DFT results

wurtzite boron arsenide (space group P63mc) / HSE06 (remark: doubtful: it includes the strain energy of another functional's geometry) / energy difference ΔE with respect to the zincblende phase: 9.86 meV atom⁻¹
2H-gallium antimonide / PET-OMat-S (machine-learned potential) / energy difference ΔE with respect to the zincblende phase: 3.29 meV atom⁻¹
B8 beryllium selenide / rev-vdW-DF2 / energy difference ΔE with respect to the zincblende phase: 489.8 meV atom⁻¹
zinc selenide (space group P63/mmc) / WC (remark: doubtful: it includes the strain energy of another functional's geometry) / energy difference ΔE with respect to the zincblende phase: 270.2 meV atom⁻¹